Calculated properties

Compound, Case, Functional, Remark, "Log10 of the equilibrium fractional coverage by the intact molecule, ignoring reactions (250 °C)"
"Cu2O(100) with a bridging OH density of 5.6 nm⁻², as a model of the native oxide on Cu", "3-hexyne adsorbed, supercell area 1.43 nm², p_gas = 10 Pa", transition-state theory on r2SCAN+rVV10, not checked against measurements, -5.7